First-principles data

We ran r2SCAN+rVV10 on Nb2SeS2 [C2221] and found that its maximum local magnetic moment is 1.10 μ_B, its magnetization is 0.00 T and its energy by which FM order is favored over the best competing order is -18 meV per magnetic atom. We ran r2SCAN+rVV10 on Rh2Al2Bi [I4/mmm] and found that its ρ is 9.24 g/cm3, its decomposition energy (negative if stable) is 53 meV atom⁻¹, its atomisation energy per atom is 5.21 eV/atom and its DOS at the Fermi level is 0.25 per eV per atom. We ran r²SCAN on the (211) surface of ScAu2In [Fm-3m] and found that its workfunction is 4.0 eV. We ran r2SCAN+rVV10 on Cu3Sn2O5 [P4/nmm] and found that its volume is 13 A^3/atom. We ran r2SCAN+rVV10 on Li4MnTiTa3S9 [R3m] and found that its twist rate of the spin spiral is 355 ° per nm, its modulation period of the spiral spin structure is 10 Å and its departure from collinearity between the closest mutually rotated neighbouring moments in the spiral is 60 degrees. When Cr2ZnGe [P2_13] (non-spin-polarized) is calculated with r²SCAN, the ρ is 7.87 g/cm3, the atomisation energy per atom is 2.69 eV/atom and the DOS at the Fermi level is 0.496 per eV per atom. We ran r2SCAN+U+rVV10 on MnFeO2(OH) [Pnma] and found that its maximum local magnetic moment is 4.14 μ_B, its magnetization is 0.00 T and its energy by which FM order is favored over the best competing order is -93 meV per magnetic atom. We ran r2SCAN+rVV10 on Al5BiP4 [R-3m] and found that its ρ is 3.43 g/cm3, its decomposition energy (negative if stable) is 97 meV atom⁻¹, its atomisation energy per atom is 4.03 eV/atom and its DOS at the Fermi level is 0.14 per eV per atom.